Calculated properties

At the DFT (PBEsol) level, a (100)-oriented intermetallic CoNi2Al3 surface in Cmmm (4.0 Å thick film) shows a mean distance to the nearest neighbour of 2.449 Å, a distance between the film's outermost nuclei of 2.313 Å and a shortest distance between two atoms of 2.417 Å.

At the DFT (PBE) level, a carbon-for-nitrogen substitution (CN) (site 2 of 4) in NbTaAl2N4O2 in P1 (6.25% C doping) shows a net spin moment of the cell of 1 μB and a largest spin moment on one atom of 0.389 μB.

At the revPBE level, a lead-for-germanium substitution (PbGe) in a sheet of germanium selenide (GeSe) (1-in-16 replacement) (remark: doubtful) shows an electron affinity of 3.07 eV.

According to MACE-MPA-0 (machine-learned potential), a neutral Ge-on-W antisite in WGeSi in I4mm (27-atom cell, from the pure elements) has a formation energy of 3.07 eV.

According to HSE06@PBE, the (11-20) surface of Ca2SeTe in R3m (9.5 Å film) has an ionization energy of 5.70 eV.

According to vdW-DF2, HfTi2CN2 in P3m1 has a density of states within about 0.4 eV of the Fermi level of 0.359 states/eV per atom.

At the SCAN level, GaIn2As2Sb in Imm2 shows a calculated band gap of 0.00 eV.

At the DFT (PBE) level, the (11-20) surface of MgZnO2 in R-3m (6.1 Å film) shows an electron affinity of 4.13 eV.

According to r2SCAN meta-GGA, Y2Ca2CAs2 in P-6m2 has a formation energy of -0.83 eV/atom.

According to MEAM (force field), a (10-10)-oriented intermetallic CoMn surface in R-3m (4.2 Å thick film) has a surface energy of 1.75 J/m2.

At the r2SCAN+rVV10 level, Ba3Al2Si2 in Immm shows a density of states within about 0.2 eV of the Fermi level of 0.443 states/eV per atom.

According to DFT-LDA, Ga substituting for In in Sc3InN4 in C2/m (1 in 4) (remark: doubtful: it includes the strain energy of another functional's geometry) has a substitution energy of -0.52 eV.

At the AM05 level, S substituting for N in Hf4CN3 in Pm-3m (1 in 12) (remark: doubtful: it includes the strain energy of another functional's geometry) shows a substitution energy of 2.62 eV.

At the PBE+D3(BJ) level, Se substituting for P in TiPI in P3m1 (1 in 9) shows a net spin moment of the cell of 1 μB and a largest spin moment on one atom of 0.117 μB.

At the r2SCAN meta-GGA level, a (0001)-oriented A-lanthanum oxide surface (6.0 Å thick film) shows a surface energy of 0.80 J/m2.

According to DFT (PBE), a (001)-oriented rock-salt indium monotelluride surface (15.7 Å thick film) has a surface energy of 0.19 J/m2.